Calculated properties

With PBEsol+DMFT, we obtain for a scandium substitutional on lanthanum (Sc$_{La}$) in LaCuO$_{3}$ (R$\bar{3}$c) (sublattice concentration 1/8) a largest persistent d-electron local moment in the paramagnet of 0.135 Bohr magnetons and a max. d-shell μ$_{inst}$ of 0.942 Bohr magnetons.